{"compound": "NbTaLi2O6", "space_group": "C2", "system": "+0.5% biaxial strain in the (100) plane", "method": "PBEsol", "remark": "doubtful", "direction-averaged hole mass mh (harmonic mean) [m₀]": 1.450}
{"compound": "Zn5MgS4Te2", "space_group": "P3m1", "system": "+3% biaxial strain in the (0001) plane", "method": "PBEsol", "direction-averaged hole mass mh (harmonic mean) [m₀]": 0.363, "strain energy [meV per atom]": 13.54, "average in-plane stress (tensile positive) [GPa]": 3.175}
{"compound": "Hf2ScNaO6", "space_group": "I-42m", "system": "at 16 GPa", "method": "optB88-vdW", "direction-averaged hole mass mh (harmonic mean) [m₀]": 1.228}
{"compound": "SnGeSeTe", "space_group": "R3m", "system": "+3.38% shear strain between [0001] and [1-100]", "method": "PBEsol", "remark": "doubtful: the gap is so narrow that the bands may be inverted", "direction-averaged hole mass mh (harmonic mean) [m₀]": 0.119}
{"compound": "Al2GaYN4", "space_group": "Pm", "system": "on the lattice of InGaAl2N4", "method": "r²SCAN", "direction-averaged hole mass mh (harmonic mean) [m₀]": 2.431}
{"compound": "CaCo2Se4", "space_group": "Fd-3m", "method": "PBEsol", "direction-averaged hole mass mh (harmonic mean) [m₀]": 1.776, "isotropic shear modulus μ (Hill approximation) [GPa]": 14.30, "VRH Young's modulus [GPa]": 40.52, "C11 [GPa]": 87.50, "C12 [GPa]": 77.54}
{"compound": "ZrHfLaRbO6", "space_group": "Cm", "system": "+4.5% shear strain between [010] and [001]", "method": "PBE", "remark": "doubtful", "direction-averaged hole mass mh (harmonic mean) [m₀]": 2.198}
{"compound": "palladium dibromide", "space_group": "C2/c", "system": "+3.6% shear strain between [001] and [010]", "method": "PBE+D3(BJ)", "direction-averaged hole mass mh (harmonic mean) [m₀]": 1.629, "strain energy [meV per atom]": 0.471, "shearing stress [GPa]": 0.157}
{"compound": "lead zirconate titanate 50/50", "space_group": "R3m", "system": "+1% biaxial strain in the (0001) plane, other dimensions held", "method": "LDA", "direction-averaged hole mass mh (harmonic mean) [m₀]": 0.655}
{"compound": "Si5Ge7", "space_group": "Cm", "method": "r²SCAN", "direction-averaged hole mass mh (harmonic mean) [m₀]": 0.156}
{"compound": "GaB3N3As", "space_group": "Cm", "system": "at 3 GPa", "method": "LDA", "remark": "doubtful", "direction-averaged hole mass mh (harmonic mean) [m₀]": 0.391}
{"compound": "Cu3TeS3Cl", "space_group": "R3m", "system": "+1% biaxial strain in the (11-20) plane", "method": "PW91", "remark": "doubtful", "direction-averaged hole mass mh (harmonic mean) [m₀]": 0.960}
{"compound": "SnZn4SiO8", "space_group": "F-43m", "system": "+3.6% shear strain between [110] and [001]", "method": "PBEsol", "remark": "doubtful", "direction-averaged hole mass mh (harmonic mean) [m₀]": 2.359}
{"compound": "AlAuSSe", "space_group": "Cc", "method": "r²SCAN", "direction-averaged hole mass mh (harmonic mean) [m₀]": 0.441}
{"compound": "SnGeSi2O8", "space_group": "Imm2", "method": "PBEsol", "direction-averaged hole mass mh (harmonic mean) [m₀]": 1.318}
{"compound": "SnGe4SeTe4", "space_group": "Cm", "system": "-2% biaxial strain in the (100) plane", "method": "rVV10", "direction-averaged hole mass mh (harmonic mean) [m₀]": 0.210, "strain energy [meV per atom]": 3.819, "average in-plane stress (tensile positive) [GPa]": -1.063}